Computed values

crystal & system & functional & remark & log10 of the uptake rate on Cu(111) over that on HfO2 (150 °C) & log10 of the uptake rate on Cu(111) over that on HfO2 (250 °C) \\
\hline
bare Cu(111) versus amorphous HfO2 with 6.7 OH per nm² & initial uptake of (cyclopentadienyl)tris(dimethylamido)hafnium after the inhibitor butanethiol (100 Pa; a full layer wherever it stays), precursor at 10 Pa & transition-state theory on optB88-vdW//r2SCAN+rVV10 (no better than guessing on published processes) & r2SCAN+rVV10 missed its lab check on sticking probabilities; first steps on ideal surfaces, not a film's selectivity; one patch of a glass that a learned potential made; this approach missed its lab check on selectivity; uptake on Cu(111) is rough; uptake on HfO2 may be too low & -17.6 & -14.6 \\